Crystal, Theory, Remark, Result
Hf (0001)/orthorhombic perovskite-type LaScO₃ (010) stack, r²SCAN+rVV10, -, interfacial spacing d 1.16 angstrom
Sb (0001)/SrO-terminated cubic perovskite-type SrTiO₃ (001) stack, r²SCAN+rVV10, -, interfacial spacing d 3.25 angstrom
In(101) on MgF2(100) (rutile structure), r²SCAN+rVV10, -, interfacial spacing d 2.88 angstrom
Ru (0001)/SiO₂ (0001) (quartz type) stack, r²SCAN+rVV10, -, interfacial spacing d 3.21 angstrom
Tl (0001)/SiO₂ (0001) (quartz type) stack, r²SCAN+rVV10, -, interfacial spacing d 3.28 angstrom
monolayer MoO₃ stacked on monolayer WSe₂, r²SCAN+rVV10, "unreliable, as it has next to no gap", vdW gap width 2.946 angstrom
Cd (0001)/rock salt-type ZrN (001) stack, r²SCAN+rVV10, the work of adhesion missed its lab check, interfacial spacing d 2.99 angstrom
NiAl (110)/matlockite-type LaOCl (001) stack, r²SCAN+rVV10, -, interfacial spacing d 3.31 angstrom